DFT results

crystal & symmetry & case & functional & remark & result \\
\hline
Li$_2$PdF$_6$ & No. 136 & at 300 K & r2SCAN & - & lattice thermal conductivity 3.2 W/(m K); isotopically pure lattice thermal conductivity 3.3 W/(m K); lattice thermal conductivity in 100 nm grains 2.7 W/(m K); lattice thermal diffusivity 1.0 mm²/s; isochoric heat capacity 3.12 MJ/(m³ K); heat capacity weighted anharmonic linewidth percent of frequency 4.6 \\
SrTaO$_3$ & No. 62 & at 600 K & r2SCAN & metallic, and in good metals electrons carry most of the heat; the lattice part leaves out scattering by electrons, so may be too high & lattice thermal conductivity 3.0 W/(m K); isotopically pure lattice thermal conductivity 3.0 W/(m K); lattice thermal conductivity in 100 nm grains 2.9 W/(m K); lattice thermal diffusivity 1.0 mm²/s; isochoric heat capacity 2.99 MJ/(m³ K); heat capacity weighted anharmonic linewidth percent of frequency 4.6 \\
SrP$_2$O$_6$ & No. 14 & at 300 K & r2SCAN & - & lattice thermal conductivity (a) 2.7 W/(m K); lattice thermal conductivity (b) 1.2 W/(m K); lattice thermal conductivity (c) 1.5 W/(m K) \\
GaCr3HfSe8 & R3m & at 300 K & r2SCAN & - & lattice thermal conductivity 6.5 W/(m K); isotopically pure lattice thermal conductivity 6.6 W/(m K); lattice thermal conductivity in 100 nm grains 2.8 W/(m K); lattice thermal diffusivity 3.8 mm²/s; isochoric heat capacity 1.72 MJ/(m³ K); heat capacity weighted anharmonic linewidth percent of frequency 0.72 \\